tetragonal SrLiBi [No. 109] was studied in DFT-HSE06, where its ΔH_f equals -0.86 eV per atom.

rhombohedral Sn2BiSbTe5 [No. 160] was studied in BEEF-vdW, where its ΔH_f equals -0.22 eV per atom.

Within MACE-MPA-0+D3(BJ) (machine-learned potential), C2SbO3 [C2/m] (remark: doubtful: it relaxed to a cell whose proportions differ from the given one's by over 8%) is found to have a ΔH_f of -0.99 eV per atom.

tetragonal LiCa2PSe [No. 123] was studied in PET-OMat-S (machine-learned potential), where its ΔH_f equals -1.13 eV per atom.

Within TM, rhombohedral Cs2PbSeSO8 [No. 160] is found to have a ΔH_f of -1.55 eV per atom.

Within DFT-r2SCAN, SrCu2O2 [I41/amd] is found to have a ΔH_f of -1.53 eV per atom.

Within DFT-PBEsol, Mg2HfZrPt4 [P4/mmm] is found to have a ΔH_f of -0.96 eV per atom.

YGaF6 [Fm-3m] was studied in SevenNet-0 (machine-learned potential), where its ΔH_f equals -3.34 eV per atom.

hexagonal NaAgSe [No. 194] was studied in DFT-PBEsol, where its ΔH_f equals -0.56 eV per atom.

Within DFT-PBEsol, hexagonal Zr4AlC2P [No. 187] is found to have a ΔH_f of -0.94 eV per atom.

SrBi2Sc2O7 [R32] was studied in r²SCAN+D3(BJ), where its ΔH_f equals -2.53 eV per atom.

trigonal Pb2Sn2ZnTe5 [No. 156] was studied in r²SCAN+SOC, where its ΔH_f equals -0.36 eV per atom.

tetragonal Zr3ScIn2Al2 [No. 107] was studied in MS-B86bl, where its ΔH_f equals -0.44 eV per atom.

In experiments on BaCl2Ba(OH)2 (phase not stated), the formation enthalpy is -1824.4 kJ/mol (298 K). BaHOCl [P63mc] was studied in MACE-MPA-0 (machine-learned potential), where its ΔH_f equals -2.26 eV per atom.

Al5In3 [Amm2] was studied in mBEEF, where its ΔH_f equals 0.16 eV per atom.

tetragonal PdNiSn2 [No. 123] was studied in DFT-r2SCAN, where its ΔH_f equals -0.08 eV per atom.